| Formula | Space group | Case | Method | Remark | Defect formation enthalpy ΔH<sub>f</sub> [eV] |
|---|---|---|---|---|---|
| Ge<sub>11</sub>C | C2, monoclinic | point defect v<sub>Ge</sub><sup>0</sup> (site 4 of 6), 24-atom supercell, Ge-rich conditions | PET-OMAD-S (machine-learned potential) | - | 1.03 |
| MgGa2Se2Te2 | P1 | neutral Te vacancy (site 2 of 2), 35-atom cell, from the pure elements | HSE | doubtful: it includes the strain energy of another functional's geometry | 2.37 |
| PbReF6 | R-3 | neutral Re interstitial, 32-atom cell, from the pure elements | BEEF-vdW | doubtful: it includes the strain energy of another functional's geometry | 4.40 |
| CrTi<sub>5</sub>C<sub>2</sub>N<sub>4</sub> | P1, triclinic | point defect v<sub>Ti</sub><sup>0</sup> (site 1 of 5), relative to the pure elements, supercell of 24 atoms | HSE | doubtful: it includes the strain energy of another functional's geometry | 5.26 |
| CrPd9Cu2 | P4/mmm | neutral Pd-on-Cr antisite, 48-atom cell, from the pure elements | r²SCAN | not the ground state | 0.49 |
| Au2BrI | Cmme | neutral I interstitial, 32-atom cell, from the pure elements | optPBE-vdW | doubtful: it includes the strain energy of another functional's geometry | 1.44 |
| Mg2HgZnTe4 | Pm | neutral Te vacancy (next to 1 Hg and 3 Mg), 32-atom cell, from the pure elements | PET-MAD-S 1.6 (machine-learned potential) | - | 2.44 |
| Zn<sub>2</sub>Cu<sub>3</sub>Ta | P4/mmm, tetragonal | point defect v<sub>Ta</sub><sup>0</sup>, relative to the pure elements, supercell of 24 atoms | r2SCAN+SOC | doubtful | 2.51 |
| Cu<sub>5</sub>RuTi<sub>6</sub> | Cm, monoclinic | point defect H<sub>i</sub><sup>0</sup>, relative to the pure elements, supercell of 36 atoms | SOGGA | doubtful: it includes the strain energy of another functional's geometry | -0.83 |
| Mo<sub>2</sub>WGe<sub>3</sub>Si<sub>3</sub> | Cm, monoclinic | point defect v<sub>Ge</sub><sup>0</sup> (next to 3 Mo, 5 Si and 2 W), relative to the pure elements, supercell of 27 atoms | GGA-PBEsol | - | 2.59 |
| Sn<sub>3</sub>Pb<sub>4</sub>S<sub>4</sub>Se<sub>3</sub> | Cm, monoclinic | point defect v<sub>Sn</sub><sup>0</sup> (site 3 of 3), relative to the pure elements, supercell of 42 atoms | r2SCAN+SOC | doubtful: it includes the strain energy of another functional's geometry | 0.76 |
| Nb2VMo | F-43m | neutral V vacancy, 32-atom cell, from the pure elements | PET-OMAD-S (machine-learned potential) | - | 2.99 |
| B3 LiCl | - | point defect v<sub>Cl</sub><sup>0</sup>, 54-atom supercell, Cl-rich conditions | MS0 | doubtful: it includes the strain energy of another functional's geometry | 4.88 |
| BeLiAs | P6<sub>3</sub>mc, hexagonal | point defect Be<sub>Li</sub><sup>0</sup>, relative to the pure elements, supercell of 72 atoms | PET-OMat-S (machine-learned potential) | - | 2.39 |
| SnGe<sub>5</sub>Si<sub>8</sub> | R3m, rhombohedral | point defect Ge<sub>i</sub><sup>0</sup>, relative to the pure elements, supercell of 42 atoms | r²SCAN | - | 3.30 |
| TiZr<sub>3</sub>Sb<sub>2</sub>As<sub>2</sub> | P3m1, trigonal | point defect Ti<sub>Sb</sub><sup>0</sup> (next to 3 Ti and 3 Zr), relative to the pure elements, supercell of 32 atoms | r2SCAN+SOC | doubtful: it includes the strain energy of another functional's geometry | 3.79 |
| Zr<sub>4</sub>GeP<sub>2</sub> | P2<sub>1</sub>/m, monoclinic | point defect Zr<sub>Ge</sub><sup>0</sup>, relative to the pure elements, supercell of 28 atoms | GGA-PBEsol | - | 3.57 |
| InPt<sub>2</sub>ScSr | I-4m2, tetragonal | point defect v<sub>Pt</sub><sup>0</sup>, relative to the pure elements, supercell of 25 atoms | GGA-PBEsol | - | 2.37 |
| ScBaP<sub>2</sub>O<sub>8</sub> | P-3m1, trigonal | point defect Ba<sub>i</sub><sup>0</sup>, relative to the pure elements, supercell of 36 atoms | r²SCAN | - | -9.02 |
| Cu<sub>3</sub>Ir<sub>2</sub>Mo<sub>3</sub> | R32, rhombohedral | point defect v<sub>Ir</sub><sup>0</sup>, relative to the pure elements, supercell of 32 atoms | HSE | doubtful: it includes the strain energy of another functional's geometry | 3.46 |
| Hf5ZrN4O6 | Cm | neutral Hf vacancy (site 4 of 5), 32-atom cell, from the pure elements | r2SCAN+D3(BJ)-ATM | - | 14.14 |
| BiIn<sub>2</sub>Ag<sub>9</sub> | P4/mmm, tetragonal | point defect In<sub>i</sub><sup>0</sup>, relative to the pure elements, supercell of 24 atoms | r2SCAN+SOC | doubtful: it includes the strain energy of another functional's geometry | 1.78 |
| AlGa<sub>4</sub>AsSb<sub>4</sub> | Imm2, orthorhombic | point defect v<sub>Ga</sub><sup>0</sup> (site 1 of 4), relative to the pure elements, supercell of 30 atoms | HSE | doubtful: it includes the strain energy of another functional's geometry | 3.39 |
| Sn<sub>3</sub>Ge<sub>4</sub>Si<sub>5</sub> | P1, triclinic | point defect v<sub>Ge</sub><sup>0</sup> (site 1 of 4), relative to the pure elements, supercell of 24 atoms | rev-vdW-DF2 | doubtful: it includes the strain energy of another functional's geometry | 0.78 |